Calculated properties

Calculations on monoclinic In$_5$Ga$_6$Sn (C2/m) with r²SCAN yield a formation energy of 0.12 eV per atom.
Calculations on tetragonal CrFeNi$_6$ (P4/mmm) with r²SCAN yield a magnetisation of 1.28 T and a spin polarisation at Fermi level of 24 %.
With r²SCAN, we obtain for orthorhombic NaCuHfSe$_3$ (Pnma) an electrons per atom (filled shells, Cu 3d) of 9.7, a band centre from the valence band top (filled shells, Cu 3d) of -2.51 eV, an electrons per atom (filled shells, Hf 5d) of 2.7, an electrons per atom (filled shells, Se 4p) of 4.8 and a band centre from the valence band top (filled shells, Se 4p) of -3.31 eV.
With r²SCAN, we obtain for TbAl3 (R-3m) a states at the Fermi level per eV per atom of its element (Tb 5d) of 0.40 and a states at the Fermi level per eV per atom of its element (Al 3p) of 0.17.